Calculated properties

According to HSE, the neutral In self-interstitial (In(i)) in Mg7In (space group No. 12) (simulation box of 32 atoms) has a D(E) averaged from about 0.4 eV below to about 0.4 eV above E_F of 0.343 states/eV per atom.
According to HSE06+D3(BJ), Hf on the Zr site (Hf(Zr)) (site 1 of 3) in Zr5P2Se4 (space group No. 12) (1 out of 15) has a D(E) averaged from about 0.4 eV below to about 0.4 eV above E_F of 0.225 states/eV per atom.
At the GGA-PBEsol level, Ta2RuCoNi4 (space group No. 65) shows a D(E) averaged from about 0.4 eV below to about 0.4 eV above E_F of 0.656 states/eV per atom, a G_Hill of 126.4 GPa, an aggregate Young's modulus Y (VRH) of 326.3 GPa, a highest zone-center phonon frequency of the computed cell of 276.1 cm⁻¹, a ΔH_mix relative to Ta2RuCo5 (Cmmm) and Ta2RuNi5 (Cmmm) of -12.58 meV atom⁻¹ and a Hill-averaged Poisson ratio of 0.290.
At the r²SCAN level, In substituting for Ge (site 2 of 2) in La5Ge2Sb (space group Fmmm) (1 in 8) shows a D(E) averaged from about 0.4 eV below to about 0.4 eV above E_F of 1.024 states/eV per atom.
According to GGA-PBEsol, NiAg4Al5 (space group Pm) has a D(E) averaged from about 0.4 eV below to about 0.4 eV above E_F of 0.277 states/eV per atom.
At the GGA-PBEsol level, Sc substituting for Mg in MgFeBi2O6 (space group R3) (1 in 4) shows a D(E) averaged from about 0.4 eV below to about 0.4 eV above E_F of 0.269 states/eV per atom, an electron spin polarization in an energy window around E_F of -47.48 %, a total spin moment per cell of 15 μB and a largest atomic spin magnetic moment of 3.791 μB.
At the r²SCAN+SOC level, BaIrAl2In2 (space group No. 26) shows a D(E) averaged from about 0.4 eV below to about 0.4 eV above E_F of 0.287 states/eV per atom.
According to HSE, Nb on the Zr site (Nb(Zr)) in ZrVB4 (space group No. 191) (1 out of 4) has a D(E) averaged from about 0.4 eV below to about 0.4 eV above E_F of 0.287 states/eV per atom.
At the HSE level, Y2Pd4ZnSi3 (space group No. 115) shows a D(E) averaged from about 0.4 eV below to about 0.4 eV above E_F of 0.410 states/eV per atom.
At the r²SCAN+rVV10 level, a neutral Pt antisite on the Al site (Pt(Al)) in PtPd2Al (space group No. 69) (simulation box of 32 atoms) shows a D(E) averaged from about 0.4 eV below to about 0.4 eV above E_F of 0.693 states/eV per atom.
According to AM05, In on the Na site (In(Na)) in LiNa2F4 (space group No. 227) (dopant: In, 12.5%) has a D(E) averaged from about 0.4 eV below to about 0.4 eV above E_F of 1.321 states/eV per atom.
According to r²SCAN, Au3Ag12Cu (space group P4/mmm) (remark: doubtful) has a D(E) averaged from about 0.4 eV below to about 0.4 eV above E_F of 0.278 states/eV per atom.